Computed values

Calculations on Ru-on-Ru(10-15) thermal ALD with pulse sequence Ru(EtCp)(DMPD) (DER), O3, H2 (doses: 10 Pa for 2 s then 100 Pa for 10 s then 100 Pa for 10 s, with 5 s purges, dmpd: 2,4-dimethylpentadienyl) with a mean-field microkinetic model on RPBE//rev-vdW-DF2 (worse than guessing on published processes) (remark: this model missed its lab check; every site acts as a step edge in the model; the precursor already loosens a ligand as it lands; the model has no sink for the precursor's carbon, so any that stays limits growth; no sign that the precursor is stable; near this end, etching may be this functional's error) yield an ALD process window, max. temperature (50–400 °C scanned) of 225 °C.
With a mean-field microkinetic model on r2SCAN+rVV10//rev-vdW-DF2 (worse than guessing on published processes), we obtain for thermal ALD of Ir on Ir(100) from Ir(cod)Cp, then NH3 (doses: 10 Pa for 2 s then 100 Pa for 10 s, with 5 s purges, cod: 1,5-cyclooctadiene) (remark: this model missed its lab check; the model has no sink for the precursor's carbon, so any that stays limits growth; no sign that the precursor is stable) an ALD process window, max. temperature (50–400 °C scanned) of 400 °C.
Calculations on thermal ALD of Pt on Pt(111) from Pt(MeCp)(CH3)3, then HI, then H2 (doses: 10 Pa for 2 s then 100 Pa for 10 s then 100 Pa for 10 s, with 5 s purges) with a mean-field microkinetic model on r2SCAN+rVV10//rev-vdW-DF2 (worse than guessing on published processes) (remark: this model missed its lab check; the model has no sink for the precursor's carbon, so any that stays limits growth; no sign that the precursor is stable; the window has gaps) yield an ALD process window, max. temperature (50–400 °C scanned) of 400 °C.
Calculations on thermal Ni ALD on Ni(111) with Cp2Ni dosed before N2O (doses: 10 Pa for 2 s then 100 Pa for 10 s, with 5 s purges) with a mean-field microkinetic model on rev-vdW-DF2 (worse than guessing on published processes) (remark: this model missed its lab check; may miss an oxide, with no Hubbard U; the model has no sink for the precursor's carbon, so any that stays limits growth; no sign that the precursor is stable; the precursor may go on decomposing, so the real window may end far lower; the film may be impure) yield an ALD process window, max. temperature (50–400 °C scanned) of 400 °C.
With a mean-field microkinetic model on optB88-vdW//rev-vdW-DF2 (worse than guessing on published processes), we obtain for thermal ALD of Co on Co(0001) from CoCp(CO)2, then H2O (doses: 10 Pa for 2 s then 100 Pa for 10 s, with 5 s purges) (remark: this model missed its lab check; the model has no sink for the precursor's carbon, so any that stays limits growth; no sign that the precursor is stable; the window has gaps) an ALD process window, max. temperature (50–400 °C scanned) of 400 °C.